First-principles data

We ran r2SCAN+U+rVV10 on K2PbCrCl6 [P-1] and found that its VB1–VB2 splitting in the spin channel of the VBM is 1.06 eV.